1. OH-terminated monoclinic HfO$_2$($\bar{1}$11) (2.3 terminal and 2.3 bridging OH nm⁻²), bis(ethylcyclopentadienyl)ruthenium adsorbed on a full inhibitor layer of (dimethylamino)trimethylsilane (bound by SiMe3(NMe2) + H* → SiC3H9* + C2H7N; 3.1 per nm²), 1.31 nm² supercell: r²SCAN+rVV10 (remark: crowded by its periodic images) d$_{min}$(H_molecule–C_inhibitor) 2.60 Å, vertical position of the precursor's Ru atom relative to the topmost non-hydrogen atom of the unperturbed layer, positive above 2.5 Å, q$_{Bader}$ of the adsorbed molecule 0.01 e